DFT results

PBEsol on HSE06 geometries predicts that the Ti-C pair (Ti(Al)–C(N)) in w-aluminum nitride (charge -1, spin 1/2, about Cs symmetry, nucleus: Al with 4 N at 1.85 to 1.90 Å, 3.14 Å from the atom with the most spin, mean of 2 alike) (remark: the isotropic part lacks core polarization) has a ²⁷Al isotropic hyperfine coupling constant of 9.57 MHz and an axial part b of the aluminum-27 hyperfine interaction (A∥ = A_iso + 2b) of 0.80 MHz.